BEEF-vdW gives the (11-20) surface of BaSbAsO6 in P312 (5.1 Å film) an E_vac − E_CBM of 4.62 eV. r²SCAN predicts that the (110) surface of CdPo in F-43m (7.1 Å film) has an E_vac − E_CBM of 3.84 eV. r2SCAN+SOC gives the (11-20) surface of SrCaNF in R3m (9.0 Å film) an E_vac − E_CBM of 1.68 eV. WC gives the (11-20) surface of Pb2CGe in R3m (4.0 Å film) an E_vac − E_CBM of 3.88 eV. EV93 predicts that the (001) surface of F6LiP in Fm-3m, cubic (14.6 Å film) has an E_vac − E_CBM of 1.75 eV. GGA-PBEsol predicts that the (110) surface of In2N5Sc2Y in I4/mmm, tetragonal (4.6 Å film) has an E_vac − E_CBM of 3.61 eV. HSE predicts that the (11-20) surface of BrHSSr in P6_3mc, hexagonal (7.0 Å film) has an E_vac − E_CBM of 1.80 eV. HLE16 predicts that a neutral S vacancy (site 2 of 4) in a sheet of Hf3PtS8 (36-atom cell) has an E_vac − E_CBM of 6.52 eV. HSE predicts that a film with its surfaces parallel to the (100) planes of AgAlO2 (about 11 Å thick, with Na for the outermost Ag) has an E_vac − E_CBM of 3.61 eV. HSE gives a two-dimensional structure of GaInSTe (remark: doubtful) an E_vac − E_CBM of 4.69 eV. HSE gives the (010) surface of Cs2Hg2SnTe4 in C2/m, monoclinic (9.4 Å film) an E_vac − E_CBM of 2.80 eV. HISS predicts that a film with its surfaces parallel to the (101) planes of La3N6Ti2 (about 8 Å thick (on the ordered crystal's own axes), with V for the outermost Ti) has an E_vac − E_CBM of 3.02 eV.